Computed values

Crystal & Space group & Case & Method & Remark & Result \\
\hline
hafnium dioxide & Pca21, #29 & Y-on-Hf substitution (YHf), charge +1, spin 1, about C1 symmetry, nucleus: O with 2 Hf at 2.02 to 2.12 Å and 1 Y at 2.41 Å, 2.33 Å from the atom with the most spin & DD-PBE0 on HSE06 geometries & a lower, rearranged state exists; the defect's images may have set the spin's place; the electron may be partly the host's own & isotropic ¹⁷O hyperfine constant A_iso -19.6 MHz; electron–nuclear dipolar coupling constant T for ¹⁷O (A∥ = A_iso + 2T) -30.0 MHz; ¹⁷O quadrupolar coupling constant C_Q -6.17 MHz; ∫(ρ↑ − ρ↓) dV over the atom's Voronoi cell 0.376 electrons \\
B1 magnesia & - & Pt-on-Mg substitution (PtMg), charge +1, spin 1/2, about D4h symmetry, nucleus: O with 5 Mg at 2.02 to 2.11 Å and 1 Pt at 2.26 Å, 2.26 Å from the atom with the most spin, mean of 2 alike & DFT-HSE06 & - & isotropic ¹⁷O hyperfine constant A_iso -99.4 MHz; electron–nuclear dipolar coupling constant T for ¹⁷O (A∥ = A_iso + 2T) -26.9 MHz; ¹⁷O quadrupolar coupling constant C_Q -2.91 MHz; quadrupole asymmetry parameter 0.00; ∫(ρ↑ − ρ↓) dV over the atom's Voronoi cell 0.160 electrons; PAW-sphere s spin population of the atom 0.012 electrons \\
hexagonal La2O3 & P-3m1 & Hf on La's site next to N on O's site, charge +1, spin 1/2, on the O site with 6 La at a mean 2.73 Å, about C1 symmetry, nucleus: O with 4 La at 2.36 to 2.48 Å, 4.88 Å from the atom with the most spin & PBEsol on HSE06 geometries & this charge is never the stable one & isotropic ¹⁷O hyperfine constant A_iso -4.25 MHz; electron–nuclear dipolar coupling constant T for ¹⁷O (A∥ = A_iso + 2T) -3.13 MHz; ¹⁷O quadrupolar coupling constant C_Q -0.66 MHz; ∫(ρ↑ − ρ↓) dV over the atom's Voronoi cell 0.020 electrons \\
α-aluminium oxide & - & Ga-Ga pair (GaAl–GaAl), charge +1, spin 1/2, about C1 symmetry, nucleus: O with 4 Al at 1.89 to 2.08 Å, 2.42 Å from the atom with the most spin & r2SCAN on HSE06 geometries & in a test radical the isotropic part was over 25% off the all-electron value & isotropic ¹⁷O hyperfine constant A_iso -39.1 MHz; electron–nuclear dipolar coupling constant T for ¹⁷O (A∥ = A_iso + 2T) -41.3 MHz \\
cubic yttrium(III) oxide & - & Ca-on-Y substitution (CaY), charge 0, spin 1/2, on the Y site with 6 O at a mean 2.28 Å, about C1 symmetry, nucleus: O with 4 Y at 2.22 to 2.37 Å, 2.99 Å from the atom with the most spin & PBEsol on HSE06 geometries & a lower, rearranged state exists & isotropic ¹⁷O hyperfine constant A_iso -4.46 MHz; electron–nuclear dipolar coupling constant T for ¹⁷O (A∥ = A_iso + 2T) -9.99 MHz; ¹⁷O quadrupolar coupling constant C_Q 1.11 MHz; ∫(ρ↑ − ρ↓) dV over the atom's Voronoi cell 0.065 electrons \\
sinoite (disilicon dinitride oxide) & - & Cr-on-Si substitution (CrSi), charge 0, spin 1, about C1 symmetry, nucleus: O with 1 Si at 1.63 Å and 1 Cr at 1.73 Å, 1.73 Å from the atom with the most spin & DD-PBE0 on HSE06 geometries & - & isotropic ¹⁷O hyperfine constant A_iso 4.04 MHz; electron–nuclear dipolar coupling constant T for ¹⁷O (A∥ = A_iso + 2T) 2.20 MHz; ¹⁷O quadrupolar coupling constant C_Q -3.68 MHz; ∫(ρ↑ − ρ↓) dV over the atom's Voronoi cell 0.013 electrons \\
α-quartz GeO2 & P3121 & Al on Ge's site next to a vacancy of O, charge 0, spin 1/2, about C1 symmetry, nucleus: O with 2 Ge at 1.74 to 1.75 Å, 3.32 Å from the atom with the most spin & DD-PBE0 on HSE06 geometries & - & isotropic ¹⁷O hyperfine constant A_iso -7.25 MHz; electron–nuclear dipolar coupling constant T for ¹⁷O (A∥ = A_iso + 2T) -0.93 MHz; ¹⁷O quadrupolar coupling constant C_Q -7.52 MHz; ∫(ρ↑ − ρ↓) dV over the atom's Voronoi cell 0.013 electrons \\
hafnium zirconate & Pc, #7 & W-N pair (WHf–NO), polar orthorhombic phase, Hf and Zr in alternate (001) planes, charge -1, spin 1, on the O site with 2 Hf and 2 Zr at a mean 2.19 Å, about C1 symmetry, nucleus: O with 1 W at 2.06 Å, 1 Hf at 2.13 Å and 1 Zr at 2.14 Å, 2.06 Å from the atom with the most spin & DD-PBE0 on HSE06 geometries & - & isotropic ¹⁷O hyperfine constant A_iso 2.54 MHz; electron–nuclear dipolar coupling constant T for ¹⁷O (A∥ = A_iso + 2T) 1.99 MHz; ¹⁷O quadrupolar coupling constant C_Q 2.74 MHz; ∫(ρ↑ − ρ↓) dV over the atom's Voronoi cell 0.069 electrons \\
HfSiO4 & I41/amd & P on Si's site next to Ti on Hf's site, charge 0, spin 1/2, about C2v symmetry, nucleus: O with 1 Si at 1.62 Å, 1 Hf at 2.10 Å and 1 Ti at 2.14 Å, 2.14 Å from the atom with the most spin, mean of 2 alike & PBEsol on HSE06 geometries & - & isotropic ¹⁷O hyperfine constant A_iso 2.44 MHz; electron–nuclear dipolar coupling constant T for ¹⁷O (A∥ = A_iso + 2T) -1.75 MHz; ∫(ρ↑ − ρ↓) dV over the atom's Voronoi cell 0.010 electrons \\
monoclinic zirconium oxide & - & W-on-Zr substitution (WZr), charge -1, spin 3/2, about C1 symmetry, nucleus: O with 3 Zr at 2.09 to 2.16 Å, 2.76 Å from the atom with the most spin & DFT-HSE06 & - & isotropic ¹⁷O hyperfine constant A_iso -13.5 MHz; electron–nuclear dipolar coupling constant T for ¹⁷O (A∥ = A_iso + 2T) -1.61 MHz; ¹⁷O quadrupolar coupling constant C_Q 1.60 MHz; quadrupole asymmetry parameter 0.41; ∫(ρ↑ − ρ↓) dV over the atom's Voronoi cell 0.056 electrons; PAW-sphere s spin population of the atom 0.004 electrons \\
beta-Ga2O3 & C2/m & Zn on Ga's site next to Zr on Ga's site, charge +1, spin 1/2, on the Ga site with 4 O at a mean 1.84 Å and the Ga site with 6 O at a mean 2.00 Å, about C1 symmetry, nucleus: O with 3 Ga at 1.87 to 2.03 Å, 2.38 Å from the atom with the most spin & r2SCAN on HSE06 geometries & in a test radical the isotropic part was over 25% off the all-electron value & isotropic ¹⁷O hyperfine constant A_iso -61.5 MHz; electron–nuclear dipolar coupling constant T for ¹⁷O (A∥ = A_iso + 2T) -44.8 MHz \\
antiferrodistortive strontium titanium oxide & - & Tc-on-Ti substitution (TcTi), charge +2, spin 1/2, about C1 symmetry, nucleus: O with 1 Tc at 1.97 Å, 1 Ti at 1.98 Å and 2 Sr at 2.71 to 2.75 Å, 1.97 Å from the atom with the most spin & DFT-HSE06 & some of the distortion may be the host's own & isotropic ¹⁷O hyperfine constant A_iso -2.73 MHz; electron–nuclear dipolar coupling constant T for ¹⁷O (A∥ = A_iso + 2T) -9.23 MHz; ¹⁷O quadrupolar coupling constant C_Q -3.10 MHz; quadrupole asymmetry parameter 0.28; ∫(ρ↑ − ρ↓) dV over the atom's Voronoi cell 0.059 electrons; PAW-sphere s spin population of the atom 0.001 electrons \\